Calculated properties

| compound | symmetry | experiment | theory | remark | net moment [μB per atom] |
|---|---|---|---|---|---|
| VW7 | R-3m | - | r2SCAN | - | 0.0 |
| Sm<sub>3</sub>CuSiS<sub>7</sub> | P6<sub>3</sub> | - | r²SCAN+rVV10 | 4f moments left out | 0.0 |
| CsIn<sub>5</sub>S<sub>8</sub> | C2/m | - | r²SCAN+rVV10 | - | 0.0 |
| CdInSbTe | Pmn2<sub>1</sub> | - | r2SCAN | - | 0.0 |
| ZrSnTe4 | Cmc21 | - | r²SCAN+rVV10 | - | 0.0 |
| Y2Ge2O7 | P41212 | - | r2SCAN | - | 0.0 |
| MgMn2O4 | I41/amd | MgMn2O4 (phase not stated): saturation moment per atom = 0.029 μB (4.2 K, approximate) | r²SCAN+U | - | 0.0 |
| Sc2CO | R-3m | - | r²SCAN+rVV10 | - | 0.0 |
| BaY<sub>2</sub>O<sub>4</sub> | Pnma | - | r²SCAN0 | - | 0.0 |
| WMo<sub>2</sub>NiB<sub>3</sub> | Cmcm | - | LDA | - | 0.0 |
| Ga<sub>3</sub>Te | R-3m | - | r²SCAN+rVV10 | - | 0.0 |
| C15 YPt<sub>2</sub> | - | - | r2SCAN | - | 0.0 |